Calculated properties

crystal, space group, system, theory, remark, result
single Cl-for-Al substitution 4.2 Å under the mixed Al–Ni termination of NiAl(110), -, -, RPBE on rescaled rev-vdW-DF2 geometries, the same calculation in rev-vdW-DF2 missed its lab check on pure metals, "substitution energy ΔE_sub (Cl source: HCl gas minus 0.5 H2, Al sink: solid Al) 4.82 eV"
tetragonal yttrium dicarbide, -, crystal structure from r2SCAN, r2SCAN with spin–orbit coupling + Boltzmann transport with a constant relaxation time, the same calculation in r2SCAN missed its lab check on Hall coefficients for a constant mean free path, weak-field ordinary Hall coefficient at 295 K with the magnetic field along the a axis -2.47 ×10⁻¹⁰ m³/C; ordinary Hall resistivity per unit field ρH/B at 295 K for weak B along c (negative for electron-like conduction) -1.49 ×10⁻¹⁰ m³/C; direction-averaged initial slope dρ_H/dB of the ordinary Hall resistivity at 295 K (negative if electron-like) -2.14 ×10⁻¹⁰ m³/C
the gas-phase dissociation iPr⁻ → CH3CH + CH3⁻, -, parent molecule: isopropyl radical, ωB97M-V//ωB97X-D3(BJ), not checked against measurements; a ground state's spin is unsure; more diffuse functions might bind the anion more; the ion is at best metastable, ΔE_diss(0 K) 3.88 eV
germanium atom replacing gallium in a free-standing GaTe monolayer, -, -, HSE06 hybrid DFT, "a lower bound, as the guest's own compounds aren't counted; not checked against measurements", "defect formation energy in the neutral charge state, Ga-rich limit, bulk diamond-cubic Ge as the Ge reservoir 1.66 eV; defect formation energy in the neutral charge state, Te-rich limit, bulk diamond-cubic Ge as the Ge reservoir 0.73 eV"
Be-Zr co-doped wurtzite AlN with 12.5% Be and 12.5% Zr on the cation sites, -, "zero stress, one Al36Be6Zr6N48 special quasirandom structure (SQS), single-domain", r2SCAN meta-GGA, not checked against measurements; linear only in small strains, stiffness coefficient C11 341 GPa; stiffness coefficient C12 142 GPa; stiffness coefficient C13 118 GPa; stiffness coefficient C33 272 GPa; stiffness coefficient C44 109 GPa
ordered In0.75Al0.25As, "P-43m, No. 215", "iron-for-indium substitution, chemically ordered alloy", r2SCAN+rVV10 with HSE06 band edges, such peaks were too low in GaN; this method missed its lab check on levels, luminescence band maximum for radiative capture of a hole by the defect with charge -1 0.73 eV
a-InGaZnO4 at a low density of 5.53 g/cm³, -, nearest metal to an H on metal at an O vacancy holding two H (charge 0), LAK on r2SCAN geometries, such values missed their lab check; a learned potential made the glass; some sites include a lasting rearrangement of the glass, mean absolute ⁶⁷Zn quadrupolar coupling constant C_Q over 4 sites where that atom is Zn 21.3 MHz; minimum magnitude of the ⁶⁷Zn quadrupolar coupling constant C_Q over 4 sites where that atom is Zn 6.3 MHz; max abs(C_Q) of ⁶⁷Zn over 4 sites where the atom is Zn 47.2 MHz; 1σ dispersion in the magnitude of C_Q (e²qQ/h) for ⁶⁷Zn over 4 zinc sites 17.9 MHz; gallium-71 quadrupolar coupling magnitude C_Q averaged across 6 sites where the atom is gallium 14.3 MHz; absolute ⁷¹Ga C_Q (lowest of 6 sites where that metal is Ga) 7.2 MHz
Mg-Hf co-doped wurtzite AlN with 8.33% Mg and 8.33% Hf on the cation sites, -, "(0001) film, equibiaxial strain -1%, one SQS realization, cell contents Al40Mg4Hf4N48", r2SCAN+rVV10, -, cell volume normalised by the number of cation sites 21.49 Å3; axial ratio c/a 1.604; average internal parameter u 0.3829; mean of the two in-plane normal stresses (positive in tension) -4.3 GPa
aqueous Si-Sn oxidation by CH3CO3H (SiGeSn cluster model: SiF3-SnH3), -, "3 extra explicit H2O, [etchant] = 1 M, multistep oxidation pathway", ωB97M-V/SMD//B3LYP-D4, this method missed its lab check, "relative electronic energy of the pre-reactive complex (separated reactants set to zero) -29.4 kJ/mol; E_elec rel. to isolated reactants (TS1, Si-O formation, 2 × H transfer) -16.6 kJ/mol; ΔEel(separated reactants → intermediate adduct) -34.6 kJ/mol; electronic energy of the second transition state relative to the separated reactants (Sn-O forms, Si-Sn breaks, O-O breaks and 2 H transfers) -17.4 kJ/mol; electronic energy of the product complex relative to the isolated reactants -530.2 kJ/mol"
reactant complex of the gas-phase reaction Zr(N(CH3)2)4 + HOSiH2OSiH2OH → Zr(OSiH2OSiH2OH)(N(CH3)2)3 + HN(CH3)2, -, singlet; second reactant: a molecular model of a pair of neighbouring silanols; surface modeled: silica, ωB97X-D3(BJ), -, r_Zr–N (bond cleaved in the reaction) 2.09 Å; Mayer bond order for the zirconium–nitrogen bond that undergoes cleavage in the reaction 0.76; r_H–O (bond cleaved in the reaction) 0.99 Å; Mayer bond order for the hydrogen–oxygen bond that undergoes cleavage in the reaction 0.88; zirconium–oxygen distance for the bond that the reaction forms 3.76 Å; MBO(Zr–O) for the bond formed during the reaction 0.00
CCHCCHCO(ads) → CHCCHC(ads) + CO(ads) on Co(0001), -, -, harmonic transition-state theory on optB88-vdW//rev-vdW-DF2, the same calculation in rev-vdW-DF2 missed its lab check on barriers, "log10 of the forward rate constant in s⁻¹ at 200 °C 7.6; log10 of the forward rate constant in s⁻¹ at 300 °C 8.7; log10 of the forward rate constant in s⁻¹ at 400 °C 9.4; log10 of the reverse rate coefficient in s⁻¹ per surface site at 300 °C, for unit coverages of the reacting species 1.8"
a free-standing (110) film of 8 cation layers cut from polar orthorhombic (Pca21) ZrO2, -, "polar axis c, at -3% biaxial strain, bare", r2SCAN+rVV10, not checked against measurements; it may have no barrier to the lower form; only metastable, "effective co-ordination number of cation layer 1, counting inwards from the face whose vacuum level is higher 5.5; effective co-ordination number of cation layer 2, counting inwards from the face whose vacuum level is higher 6.4; effective co-ordination number of cation layer 3, counting inwards from the face whose vacuum level is higher 6.8; effective co-ordination number of cation layer 4, counting inwards from the face whose vacuum level is higher 6.4; effective co-ordination number of cation layer 5, counting inwards from the face whose vacuum level is higher 6.6; effective co-ordination number of cation layer 6, counting inwards from the face whose vacuum level is higher 6.8"
zinc blende indium phosphide, "F-43m, No. 216", "boron interstitial, 1E20 defects/cc, defect charge +1, free-carrier scattering off", HSE06 (partly with r2SCAN force constants) + T-matrix and Boltzmann transport, the same calculation in r2SCAN missed its lab check on dopants that give free carriers; the defect's scattering is probably a little low, "κL (300 K, boundary MFP 20 nm) 3.68 W/mK; κL (300 K, boundary MFP 100 nm) 7.22 W/mK; κL (300 K, boundary MFP 1000 nm) 12.5 W/mK"
alpha-silicon nitride, -, lithium interstitial, DD-RSH-CAM, -, nearest-neighbor Li-N distance (charge state +1) 2.21 Å
"methylated amorphous SiO2 (a model of SiOCH), with 2.8 Si-CH3 and 1.4 OH per nm², carrying the product of O-H* + RuCp2 → O-Ru(C5H5)* + CpH", -, "reaction Ru(C5H5)* + H2 → RuH* + CpH, supercell area of 1.45 nm²", rev-vdW-DF2//r2SCAN+rVV10, not checked against measurements; one patch of a glass that a learned potential made; the slab may have a lower form, "ΔE, separated reactants → adsorbed products -0.09 eV; overall reaction energy, separated reactants to separated products 3.21 eV; desorption energy E_des of the gas-phase product 3.29 eV"
CdTiO3 in its defect-pyrochlore form, -, at zero stress, r2SCAN+rVV10, not checked against measurements; the defect-pyrochlore cell is probably only metastable; the defect-pyrochlore cell's phonons weren't tested, energy difference ΔE relative to the perovskite structure 1569.1 meV per formula unit